Calculated properties

crystal; case; theory; result
the reactant complex of the gas-phase reaction MoCp2 + SiH3NHSiH3 → MoH(N(SiH3)2)Cp2; "triplet; second reactant: a molecular model of an imide bridge; surface modeled: silicon nitride"; ωB97X-D3(BJ); "d(H–N) for the bond broken by the reaction 1.02 Å; MBO of the H–N bond that breaks in the reaction 0.86; d(Mo–H) for the bond formed by the reaction 2.73 Å; Mayer bond order of the Mo–H bond formed in the reaction 0.06; d(Mo–N) for the bond formed by the reaction 3.74 Å; Mayer bond order of the Mo–N bond formed in the reaction 0.00"
transition state of the gas-phase protolysis Hf(N(CH3)2)4 + (CH3)3CNH2 → Hf((CH3)3CNH)(N(CH3)2)3 + HN(CH3)2; singlet path; ωB97X-D3(BJ); "interatomic distance R(H-N) of the incipient bond 1.29 Å; forming-bond H-N Mayer BO 0.42"